compound & space group & system & experiment & theory & remark & result \\
\hline
Ni$_3$PtGa$_4$ & R3, #146 & - & - & r²SCAN & - & volume 13.0 Å³/atom \\
CrSbO4 & I41md & (110) surface & - & r²SCAN & - & γ$_{surf}$ 1.55 J/m² \\
ilmenite-type sodium niobium oxide & - & - & - & HSE06+D3 & - & magnetic moment 0.00 μB per atom \\
LaFe$_4$Al$_8$ & I4/mmm, #139 & - & - & r²SCAN & - & G 80 GPa; Young modulus 192 GPa \\
ZrSi$_2$O$_6$ & C2/c, #15 & wavelength: 248, thickness: 2000, diameter: 50, bias: 3, gap: HSE06, bands: semilocal, hole mobility: 70 & - & AMSET (on r2SCAN's bands) & with an input set by hand & electron mobility in the photodiode 2.3 cm²/Vs \\
V13Re2 & P-1 & (1-21) surface & - & r²SCAN & - & work function 4.77 eV \\
AlCrW$_2$O$_8$ & Cm, #8 & temperature: 300 & - & Boltzmann equation in the hybrid HSE06 & without scattering by spins & average κ$_L$ at 300 K (HSE06, BTE) 31.57 W m⁻¹ K⁻¹; lattice contribution to the thermal conductivity at 300 K, minimized over direction (Boltzmann equation, HSE06 hybrid functional) 19.20 W m⁻¹ K⁻¹; lattice thermal conductivity anisotropy ratio κ$_{max}$/κ$_{min}$ at 300 K (BTE, HSE06) 2.41 \\
α-PbO2-type germanium oxide & Pbcn, #60 & - & GeO2 (phase not stated): formation enthalpy = -536.8 kJ/mol, or -1.855 eV/atom (298 K) & r2SCANh & - & formation energy from the elements -1.80 eV atom⁻¹ \\
A15-type V$_3$Ge & - & - & - & r²SCAN & - & redness minus yellowness (a* − b*) -0.2 \\
Hg$_2$CdSe$_2$S & Imm2, #44 & - & - & r2SCAN+rVV10 & - & volume 27.6 Å³/atom \\
α-tungsten monocarbide & - & - & WC (B1, Fm-3m): superconducting temperature = 10 K (composition approximate) & anisotropic Eliashberg theory in r2SCAN & - & anisotropic Eliashberg T$_c$ (r2SCAN) 0.0 K \\
hexagonal Ir6DyB4 & P6/mmm, hexagonal & - & - & r²SCAN & - & absolute ratio of negative- to positive-Grüneisen mode contributions to thermal expansion at 300 K, calculated with r²SCAN 0.00 %; mean linear thermal expansion coefficient at 300 K within the full quasi-harmonic approximation (r2SCAN) 6.2 10⁻⁶/K \\
SrCu(SO$_3$)$_2$ & C2/c, #15 & - & - & r2SCAN+U & without scattering by spins & κ$_L$ along a at 300 K (BTE, r2SCAN+U) 2.05 W m⁻¹ K⁻¹; lattice thermal conductivity along the b axis at 300 K (BTE, r2SCAN+U) 2.98 W m⁻¹ K⁻¹; r²SCAN+U Boltzmann transport lattice thermal conductivity κ$_{lat}$ along [001] at 300 K 2.76 W m⁻¹ K⁻¹; phonon thermal conductivity κ$_{ph}$ in the direction where it is highest, from the Boltzmann equation with r2SCAN+U at 300 K 3.24 W m⁻¹ K⁻¹; directionally averaged isotopically pure lattice thermal conductivity κ$_{lat}$ at 300 K from the Boltzmann transport equation with r²SCAN+U 2.57 W m⁻¹ K⁻¹ \\
Fe$_2$Co$_3$Ge(0001) surface & P$\bar{3}$m1, #164 & - & - & r²SCAN & - & work function 4.64 eV \\
CuMg$_{30}$MnO$_{32}$ & P4/mmm, #123 & - & - & r2SCAN+U & the magnetic order is undecided & highest magnetic moment on any atom 4.10 Bohr magnetons; saturation magnetic polarisation J$_s$ 0.08 T; energy by which FM order is favored over the best competing order -131 meV per magnetic atom \\
O1-nickel(IV) oxide & - & - & - & r2SCAN+U+rVV10 & - & phonon thermal conductivity κ$_{ph}$ in the direction where it is highest, from the Boltzmann equation with r2SCAN+U at 300 K 416.44 W m⁻¹ K⁻¹ \\